DFT results

clean monoclinic HfO2(-111) slab, surface Hf atom (bonded to 6 O, and to Cl of the adsorbate; 1.3 Å below the adsorbate-free surface's top heavy atom; one of 4 alike) beside reacted SiCl4 (split into Cl3Si (on Hf and O) and Cl (on Hf)), coverage 0.76 × 10¹⁴ cm⁻² / r2SCAN ΔSCF on r2SCAN+rVV10 geometries (remark: its lab check passed, but had no case like this; its calibration, in a metal, may not carry over; other products may be lower; less sure for a transition metal in a compound) / Hf 4f7/2 core ionization energy (relative to the vacuum level of the surface with no adsorbate, calibrated using one experimental peak): 21.69 eV